Calculated properties

At the r²SCAN level, ordered Sr0.5Ca0.5Ni2Ge (P-6m2) shows a plasma frequency of 5.27 eV, a rms Fermi velocity of 5.91 ×10⁵ m/s, a resistivity times mean free path of 10.9 ×10⁻¹⁶ Ω m², a lowest plasma frequency of 1.75 eV, a highest plasma frequency of 6.33 eV and a resistivity times mean free path along best axis of 7.62 ×10⁻¹⁶ Ω m².
According to r²SCAN, ZrRhAu2 (P4/nmm) has a plasma frequency of 4.80 eV, a rms Fermi velocity of 5.32 ×10⁵ m/s, a resistivity times mean free path of 12.3 ×10⁻¹⁶ Ω m², a lowest plasma frequency of 4.68 eV, a highest plasma frequency of 4.86 eV and a resistivity times mean free path along best axis of 11.5 ×10⁻¹⁶ Ω m².